Calculated properties

r2SCAN run on hafnium zirconate (HfZrO4) (Pc), pair made of Hf-site Ga and Hf-site Ti (GaHf–TiHf), ordered phase of the alloy, minimum-energy defect configuration at each q (remark: the pair may not be bound; the supercell may bias an open shell's anisotropy; not checked against measurements) finished: rate of change of the formation energy with equibiaxial tensile strain in (001), charge -2, Fermi level at the top of the valence band = 2 meV/%, formation energy strain slope, uniaxial tension ∥ [100], q = -2, EF − E_VBM = 0 = 15 meV/%
r2SCAN run on rhenium (Re) (P6_3/mmc), substitutional Ir atom (IrRe) finished: Bader charge on Ir = -0.79 e, Ir magnetic moment = 0 μ_B, trace of the relaxation volume tensor = -0.9 Å3, nearest Ir–Re separation = 2.73 angstrom
PBE0-D3(BJ)/SMD//B3LYP-D4 run on the aqueous cleavage of the Sc-N bond of Sc(OH)2(H2O)-NHSc(OH)2(H2O) (a cluster model of ScN) by HF2⁻, 3 further explicit waters, etchant at 1 mol/L, a path on which the metal first binds the new group (remark: this method missed its lab check; includes the metal's uptake of water; the metal may hold too few waters; forms with a further bridge, which can be much lower, were left out) finished: Gibbs energy of the second transition state relative to the separated reactants, Sc–F forms and Sc–O breaks, 25 °C = -47.6 kJ/mol
r2SCAN run on O_i point defect near the interface of a-HfO2 on a-InGaZnO4, 6.9 Å into the amorphous InGaZnO4 from interface 2, bonded to 1 In + 1 O + 1 Zn at charge 0, bonded to 1 Ga + 3 Zn at charge -2, Fermi level at the VBM of amorphous InGaZnO4, against O2 molecules (remark: one site in one model; includes a wider rearrangement of the stack; the defect moves or rebonds away from this site; not converged with the cell's size; its depth differs with its charge; not checked against measurements) finished: E^f (q = -2) = 2.36 eV
ωB97X-D3(BJ) run on transition state for the gas-phase protolysis reaction InHCl2 + H2 → InH2Cl + HCl, via the spin-singlet route finished: modulus of the imaginary frequency ω‡ = 1138 cm^-1, In···H separation in the additional bonding contact between the reactants = 2.09 angstrom, Mayer bond order for the additional inter-reactant In-H bond = 0.14, Hirshfeld partial charge summed over the first reactant's atoms = 0.01 e
ωB97X-D3(BJ) run on transition state of the gas-phase abstraction Ir(Me-amd)(CO)2 + O → Ir(CH3NC(CH2)NCH3)(CO)2 + OH, triplet path; Me-amd: N,N'-dimethylacetamidinate finished: modulus of the imaginary frequency ω‡ = 1942 cm^-1, Ir···O separation in the additional bonding contact between the reactants = 2.23 angstrom, Mayer bond order for the additional inter-reactant Ir-O bond = 0.54, Hirshfeld partial charge summed over the first reactant's atoms = 0.30 e, total spin population on the atoms of the first reactant = 1.15
CCSD(T)//ωB97X-D3(BJ) run on exchange reaction GaH2F(g) + BH3(g) → GaH3(g) + BH2F(g) (remark: not checked against measurements) finished: ΔHr(T = 298 K) = -46.9 kJ/mol
ωB97M-V//r2SCAN+rVV10 run on β-ZrF4(100) with one added ZrF4 unit, ligand transfer F* + Zn(C2H5)2 → C2H5* + ZnF(C2H5), which hands C2H5 to the added Zr atom (originally bonded to 6 F), A = 1.54 nm² per surface cell (remark: not checked against measurements) finished: adsorption energy before reaction (negative if bound) = -0.72 eV, reaction energy to the adsorbed products, referenced to the separated reactants, excluding desorption = -0.73 eV, reaction energy from the separated reactants to the separated products, in the surface's lowest form found = 0.82 eV
r2SCAN+rVV10 run on clean Mo(110) surface, band of the Mo-B stretch of B bonded to two Cl and three Mo (mixed with the B-Cl stretch of Cl bonded to B and two Mo; one mode per cell) at the reacting site after the step BCl3 → BCl2* + Cl*, A_cell = 1.1 nm² (remark: such values missed their lab check in r2SCAN+rVV10; the product may have lower forms) finished: vibrational frequency in the harmonic approximation = 319 cm^-1
HSE06 (partly with r2SCAN force constants) + T-matrix run on β-trisilicon tetranitride, N-site As (AsN), neutral defect, As relaxed away from the ideal 6h N position (remark: not checked against measurements; this method makes the pure crystal's conductivity far too high) finished: lowest resonant phonon-scattering frequency, sharp or broad, from the scattering phase shifts = 3.4 THz
binary-encounter-Bethe (BEB) theory on G0W0 levels//ωB97X-D3(BJ) run on gaseous AlHEt, name: ethylhydridoaluminium (remark: not checked against measurements) finished: electron-impact TICS at 8 eV = 0.0834 Å², electron-impact TICS at 10 eV = 0.511 Å², electron-impact TICS at 12 eV = 1.15 Å², electron-impact TICS at 15 eV = 2.50 Å², electron-impact TICS at 20 eV = 5.05 Å², electron-impact TICS at 30 eV = 8.23 Å²
r2SCAN run on zinc-blende gallium(III) phosphide (F-43m), pair made of P-site O and P-site O (OP–OP), charge -2, C1 symmetry, local vibrational mode: the 3rd highest of 5, shared by the defect's O and O (remark: the cell may be too small) finished: mode kinetic energy fraction on the defect O with the longer nearest-neighbor O–Ga distance = 0.73, fraction of the mode's kinetic energy on the defect O atom that is closer to its nearest Ga = 0.15, kinetic energy distribution (KED) fraction for one gallium atom 1.98 Å from the defect's oxygen = 0.03, θ from ⟨111⟩ of the displacement of the defect's O more distant from its nearest Ga = 9 deg
ωB97M-V//r2SCAN+rVV10 run on (100) surface of HfF4, reaction Hf(tfac)2* + 2 F* → Hf vacancy + HfF2(tfac)2(g) (tfac = trifluoroacetylacetonate) at a top Hf atom (originally bonded to 6 F), A = 1.52 nm² per surface cell (remark: not checked against measurements; a state may be metastable) finished: desorption energy of the etching product = 4.30 eV
HSE06 run on amorphous SnO2 with an O vacancy, averaged over 17 sites having 3 Sn about the O site, Fermi energy at the conduction band edge, with respect to ½O2 (remark: a learned potential made the glass; not checked against measurements; some of its traps are shallow in r2SCAN, and may ionise in a larger cell; at some sites another trap is over 1 eV lower) finished: defect formation energy E^f[X^q] for q = 0 = 3.26 eV
r2SCAN on r2SCAN+rVV10 geometries run on hydroxylated wurtzite ZnO(10-10), with 3.0 terminal OH, 3.0 bridging OH and 3.0 H2O per nm², surface O atom (bonded to Zn, and to Ti of the adsorbate; 0.1 Å above the adsorbate-free surface's top heavy atom) beside the adsorbed product of the step O-H* + Ti(OiPr)4 → O-Ti(OiPr)3* + iPrOH, coverage 0.75 per nm² (remark: the product may have lower forms) finished: O Bader charge (ground state) = -1.12 e, Bader charge on O in the core-hole state, including the charge of the hole = -0.69 e
transition-state theory on HSE06-D3(BJ)//r2SCAN+rVV10 run on bare Si(001)-2×1 surface, reaction H2S(g) → SH* + H* (dissociative adsorption) at facing atoms of two dimer rows (bare Si and bare Si), lateral cell area of 2.36 nm² (remark: r2SCAN+rVV10 missed its lab check on barriers; a state with two lone dangling bonds may have a lower, spin-polarized form) finished: log10[k(400 °C)/s⁻¹], starting from the adsorbed state = 11.0, log10[k(600 °C)/s⁻¹], starting from the adsorbed state = 11.3, log10[k(800 °C)/s⁻¹], starting from the adsorbed state = 11.6, log10[k(1000 °C)/s⁻¹], starting from the adsorbed state = 11.8